Q: What does r2SCAN meta-GGA give for Ca2La3Rh2 (C2/m)?
A: The La–Rh nearest-neighbor distance is 2.85 Å and the Ca–Rh nearest-neighbor distance is 3.06 Å.

Q: What does r2SCAN meta-GGA give for Hf1 In2 O5 (Pnma, #62)?
A: The ⟨q$_{Bader}$⟩(In) is 1.96 e, the ⟨q$_{Bader}$⟩(Hf) is 2.68 e and the ⟨q$_{Bader}$⟩(O) is -1.32 e.

Task: estimate the r2SCAN meta-GGA result for Mg3 Mo1 N4 (Pmn2$_1$, #31).
Answer: C$_{44}$ 67.2 GPa, C$_{55}$ 71.3 GPa and C$_{66}$ 58.3 GPa

Task: estimate the r2SCAN meta-GGA result for Mn3 Pt12 Ti1 (P4/mmm, #123).
Answer: maximum ρλ over the transport axes 13.8 ×10⁻¹⁶ Ω m² and spin polarisation of the current 5 %

Task: estimate the r2SCAN meta-GGA result for RhPdCuGe (F-43m).
Answer: V/N 13.4 A^3/atom

Task: estimate the r2SCAN meta-GGA result for Al1 Nb1 Ni1 (Imma, #74).
Answer: ⟨V$_{Bader}$⟩(Nb) 15.9 Å³, ⟨V$_{Bader}$⟩(Ni) 17.0 Å³ and ⟨V$_{Bader}$⟩(Al) 9.1 Å³

Task: estimate the r²SCAN+rVV10 result for the 119Sn Mössbauer spectrum of RbNa2Sn2I7 (Imm2).
Answer: Sn IS vs. CaSnO$_3$ or SnO$_2$ 3.85 mm/s, Sn Mössbauer ΔE$_Q$ -0.11 mm/s, electric field gradient V$_{zz}$ at Sn 1.37 ×10²¹ V/m² and tin electric field gradient (EFG) asymmetry parameter 0.26

Q: What does r2SCAN meta-GGA give for Al1 Au1 Sn1 (P4/nmm, #129)?
A: The electric field gradient V$_{zz}$ at Al is 1.18 ×10²¹ V/m², the aluminum electric field gradient (EFG) asymmetry parameter is 0.00, the Al quadrupolar coupling constant C$_Q$ (absolute value) is 4.19 MHz, the frequency of the uppermost Al NQR line is 1.26 MHz, the electric field gradient V$_{zz}$ at Sn is -4.71 ×10²¹ V/m² and the tin electric field gradient (EFG) asymmetry parameter is 0.00.

Task: estimate the r2SCAN meta-GGA result for Mg1 O12 Pu3 Rb2 (R$\bar{3}$m, #166).
Answer: V/N 16.9 A^3/atom

Q: What does r2SCAN meta-GGA give for Mg1 Pd4 Ta1 (C2/m, #12)?
A: The ⟨V$_{Bader}$⟩(Mg) is 5.5 Å³, the ⟨V$_{Bader}$⟩(Ta) is 13.6 Å³ and the ⟨V$_{Bader}$⟩(Pd) is 18.5 Å³.

Task: estimate the r2SCAN meta-GGA result for Ba1 Rh6 Si4 (P$\bar{6}$m2, #187).
Answer: Drude plasma energy ħΩ_p 3.08 eV, r.m.s. Fermi speed 4.18 ×10⁵ m/s, electrical resistivity times electron MFP 22.8 ×10⁻¹⁶ Ω m², minimum plasma energy ħω_p 2.94 eV, max. plasma freq. 3.35 eV and ρλ product along the best axis 19.6 ×10⁻¹⁶ Ω m²

Task: estimate the r2SCAN meta-GGA result for Mo6 Ta5 Ti1 (Immm, #71).
Answer: ε$_1$ at 633 nm -2.2 and imaginary permittivity ε″ at 633 nm 16

Task: estimate the r2SCAN meta-GGA result for B2 Ba2 Cl1 Ho1 O6 (P2$_1$/m, #11).
Answer: hole effective mass along the b axis 2.1 m_0, effective mass of holes in a direction inclined at 22° to [10$\bar{1}$] 3.0 m_0 and effective mass of holes in a direction inclined at 9° to [101] 14 m_0

Task: estimate the r²SCAN+rVV10 result for As1 Cs2 H1 (Cmcm, #63).
Answer: C$_{44}$ 2.4 GPa, C$_{55}$ 5.2 GPa and C$_{66}$ 2.4 GPa

Task: estimate the r2SCAN meta-GGA result for Bi1 Na1 Rh1 (P4/nmm, #129).
Answer: interband part of Im ε(ω) at a photon energy of 3 eV 8.7 and interband part of Im ε(ω) at a photon energy of 5 eV 6.4

Q: What does r2SCAN meta-GGA give for Ca2 Ni1 P2 (C2/m, #12)?
A: The mean imaginary part of the interband dielectric function from 800 to 2500 nm is 9.6.

Q: What does r2SCAN meta-GGA give for Ag1 Hf1 Pt1 (P4/nmm, #129)?
A: The D(E$_F$) with spin-orbit interaction is 0.29 per eV per atom.

Q: What does r²SCAN+rVV10 give for CsCeHgBr6 (P312)?
A: The electron DOS mass m$_{de}$ is 0.73 m_0, the CB effective density of states at 300 K is 1.6e+19 cm⁻³, the splitting between the lowest CB and the next like-spin CB is 0.31 eV, the energy separation to the opposite-spin conduction band minimum is 0.03 eV, the density-of-states mass m$_d$* for holes is 22 m_0 and the hole effective density of states (Nv) at 300 K is 2.6e+21 cm⁻³.

Q: What does r2SCAN meta-GGA give for Ba1 Ca1 Cu10 (Pmmm, #47)?
A: The ε$_1$ at 633 nm is -8.3 and the imaginary permittivity ε″ at 633 nm is 9.8.

Q: What does r²SCAN+rVV10 give for Cs3La2PaS6 (C2/m)?
A: The Pa–S nearest-neighbor distance is 2.78 Å, the La–S nearest-neighbor distance is 2.92 Å and the Cs–S nearest-neighbor distance is 3.46 Å.

Q: What does r2SCAN meta-GGA give for Ag2 Au2 Mg7 (Imm2, #44)?
A: The E$_{form}$ is -0.35 eV per atom.

Q: What does r2SCAN meta-GGA give for Au1 Hf3 N1 (Cmcm, #63)?
A: The mean imaginary part of the interband dielectric function from 800 to 2500 nm is 25.

Q: What does r2SCAN meta-GGA give for Hf3InC (Cmcm)?
A: The number of 5d electrons per hafnium atom in filled states is 2.9, the occupied Hf 5d band center relative to the Fermi level is -2.33 eV, the number of 5s electrons per indium atom in filled states is 1.1, the occupied In 5s band center relative to the Fermi level is -6.26 eV, the number of 5p electrons per indium atom in filled states is 2.5 and the occupied In 5p band center relative to the Fermi level is -2.45 eV.

Q: What does r2SCAN meta-GGA give for Al1 Li4 Nb1 O6 (C2, #5)?
A: The V/N is 8.8 A^3/atom.